Computed values

Formula  Space group  Functional  Result
monoclinic SrCaPd6Ga  #8  DFT-r2SCAN  mean distance from Ca to its 17 nearest neighbours 3.322 Å; mean distance from Sr to its 17 nearest neighbours 3.325 Å
monoclinic Ca2Pd6Ga  #12  DFT-r2SCAN  mean distance from Ca to its 17 nearest neighbours 3.283 Å